Calculated properties

Formula, Symmetry, System, Method, Density of states within about 0.4 eV of the Fermi level [states/eV per atom]
ordered Sn0.5625Si0.4375, P3m1, at 2 GPa, r²SCAN, 0.143
GeSi6C6Sn, R3m, -, optB88-vdW, 0.099